First-principles data

Fe2 O7 Si2 in C2/m, monoclinic; r2SCAN+U; largest local moment 4.01 Bohr magnetons; magnetization 0.00 T; energy change from FM to the most stable non-FM ordering -38 meV per magnetic atom
Ca1 La1 Li1 O6 W1 in P2_1, monoclinic; hybrid DFT (HSE06); theoretical E_gap 4.8 eV